DFT results

According to ωB97M-V without VV10//ωB97X-D3(BJ), gaseous MoF2Cl4 (name: tetrachlorodifluoromolybdenum) has a dipole moment μ of 0.01 D.

According to ωB97X-D3(BJ), gaseous Cu(P(CH3)3)Cp has a μ of 5.79 D.

According to PBE0-D3(BJ), gaseous Rh(C5Me5)(chd) (chd: 1,3-cyclohexadiene) has a μ of 1.39 D, a highest occupied molecular orbital (HOMO) energy of -5.11 eV, a calculated frontier orbital energy gap of 4.80 eV, a zero-point energy (ZPE) of 912.3 kJ/mol, a standard entropy S° at 298 K of 577 J/(mol K) and a harmonic frequency of the strongest IR band of 3036 cm^-1.

At the scalar-relativistic r²SCAN level, a single gas-phase pair of neutral Rb and Cd atoms (positive sign corresponds to δ+ on Cd, lowest electronic state obtained) shows a dipole at 0.7 Å internuclear separation of -4.92 D, a dipole at 0.8 Å internuclear separation of -4.47 D, a dipole at 0.9 Å internuclear separation of -4.41 D, a dipole at 1 Å internuclear separation of -4.77 D, a dipole at 1.1 Å internuclear separation of -5.24 D and a dipole at 1.2 Å internuclear separation of -5.75 D.

According to PBE0-D3(BJ), gaseous GeF3Cl has a μ of 1.30 D, a highest occupied molecular orbital (HOMO) energy of -10.68 eV, a calculated frontier orbital energy gap of 8.58 eV, a zero-point energy (ZPE) of 23.0 kJ/mol, a standard entropy S° at 298 K of 326 J/(mol K) and a harmonic frequency of the strongest IR band of 776 cm^-1.

According to rev-vdW-DF2, gaseous Ba(C5Me5)2(thf)2 (from the crystal with space group C2/c, 4 formula units per primitive cell) has a μ of 8.46 D, an average Ba-O bond distance of 2.804 Å and an average Ba-C bond distance of 2.977 Å.

At the ωB97M-V without VV10//ωB97X-D3(BJ) level, gaseous HfCl2(NH2)2 (name: diamidodichlorohafnium) shows a dipole moment μ of 3.08 D.

At the PBE0-D3(BJ) level, gaseous SnH2 shows a μ of 0.67 D, a highest occupied molecular orbital (HOMO) energy of -6.62 eV, a calculated frontier orbital energy gap of 3.63 eV, a zero-point energy (ZPE) of 25.4 kJ/mol, a standard entropy S° at 298 K of 230 J/(mol K) and a harmonic frequency of the strongest IR band of 1730 cm^-1.

At the scalar-relativistic r²SCAN level, a single gas-phase pair of neutral S and Ga atoms (positive sign corresponds to δ+ on Ga, lowest electronic state obtained) shows a dipole at 0.2 Å internuclear separation of 0.16 D, a dipole at 0.25 Å internuclear separation of -0.19 D, a dipole at 0.3 Å internuclear separation of -5.08 D, a dipole at 0.35 Å internuclear separation of -1.06 D, a dipole at 0.4 Å internuclear separation of -2.81 D and a dipole at 0.45 Å internuclear separation of -1.61 D.

According to ωB97M-V without VV10//ωB97X-D3(BJ), gaseous Mg(SH)2 (name: bis(sulfanyl)magnesium) has a dipole moment μ of 0.68 D.

At the PBE0-D3(BJ) level, gaseous SiMe3(NiPr2) shows a μ of 0.45 D, a highest occupied molecular orbital (HOMO) energy of -5.91 eV, a calculated frontier orbital energy gap of 5.67 eV, a zero-point energy (ZPE) of 805.3 kJ/mol, a standard entropy S° at 298 K of 527 J/(mol K) and a harmonic frequency of the strongest IR band of 850 cm^-1.

According to PBE0-D3(BJ), gaseous NbOF3 has a μ of 1.19 D, a highest occupied molecular orbital (HOMO) energy of -10.72 eV, a calculated frontier orbital energy gap of 8.44 eV, a zero-point energy (ZPE) of 25.6 kJ/mol, a standard entropy S° at 298 K of 322 J/(mol K) and a harmonic frequency of the strongest IR band of 715 cm^-1.

According to PBE0-D3(BJ), gaseous Cr(CO)5(N2) has a μ of 1.18 D, a highest occupied molecular orbital (HOMO) energy of -7.15 eV, a calculated frontier orbital energy gap of 5.40 eV, a zero-point energy (ZPE) of 136.0 kJ/mol, a standard entropy S° at 298 K of 473 J/(mol K) and a harmonic frequency of the strongest IR band of 2092 cm^-1.

At the scalar-relativistic r²SCAN level, a single gas-phase pair of neutral Ru and Xe atoms (positive sign corresponds to δ+ on Xe, lowest electronic state obtained) shows a dipole at 1.4 Å internuclear separation of -0.24 D, a dipole at 1.5 Å internuclear separation of -0.36 D, a dipole at 1.6 Å internuclear separation of -0.36 D, a dipole at 1.8 Å internuclear separation of -0.82 D, a dipole at 2 Å internuclear separation of -0.49 D and a dipole at 2.2 Å internuclear separation of -0.13 D.

At the ωB97M-V without VV10//ωB97X-D3(BJ) level, gaseous GaH2(NHMe) (name: dihydrido(methylamido)gallium) shows a dipole moment μ of 0.83 D.

According to ωB97M-V without VV10//ωB97X-D3(BJ), gaseous HfCl(NMe2)3 (name: chlorotris(dimethylamido)hafnium) has a dipole moment μ of 2.95 D.

According to ωB97M-V without VV10//ωB97X-D3(BJ), gaseous OMCTS (name: octamethylcyclotetrasiloxane) has a dipole moment μ of 0.00 D and a mean static electronic polarisability of 28.8 Å^3.

According to ωB97M-V without VV10//ωB97X-D3(BJ), gaseous Si(NMe2) (name: (dimethylamido)silicon) has a dipole moment μ of 2.17 D.

At the ωB97M-V without VV10//ωB97X-D3(BJ) level, gaseous ZnEtCl (name: chloro(ethyl)zinc) shows a dipole moment μ of 2.72 D.

At the ωB97M-V without VV10//ωB97X-D3(BJ) level, gaseous SiBr4 (name: silicon tetrabromide) shows a dipole moment μ of 0.00 D and a mean static electronic polarisability of 16.1 Å^3.

According to scalar-relativistic r²SCAN, a single gas-phase pair of neutral Mo and Bi atoms (positive sign corresponds to δ+ on Bi, lowest electronic state obtained) has a dipole at 0.4 Å internuclear separation of -3.53 D, a dipole at 0.45 Å internuclear separation of -2.86 D, a dipole at 0.5 Å internuclear separation of -5.55 D, a dipole at 0.6 Å internuclear separation of -0.12 D, a dipole at 0.7 Å internuclear separation of -0.21 D and a dipole at 0.8 Å internuclear separation of 0.02 D.

According to ωB97M-V without VV10//ωB97X-D3(BJ), gaseous Si(vinyl)Cl3 (name: trichloro(vinyl)silane) has a dipole moment μ of 2.10 D.

At the scalar-relativistic r²SCAN level, an isolated pair of neutral Si and S atoms (lowest electronic state found, positive if the S end is positive) shows a dipole at 0.4 Å internuclear separation of -1.80 D, a dipole at 0.45 Å internuclear separation of -0.42 D, a dipole at 0.5 Å internuclear separation of -0.38 D, a dipole at 0.6 Å internuclear separation of 0.70 D, a dipole at 0.7 Å internuclear separation of 0.96 D and a dipole at 0.8 Å internuclear separation of 1.20 D.

At the PBE0-D3(BJ) level, gaseous WOBr shows a molecular dipole moment of 1.47 D, a highest occupied molecular orbital energy of -6.89 eV, a calculated HOMO-LUMO gap (E_LUMO − E_HOMO) of 3.78 eV, a zero-point energy (ZPE) of 8.4 kJ/mol and a standard entropy S° at 298 K of 320 J/(mol K).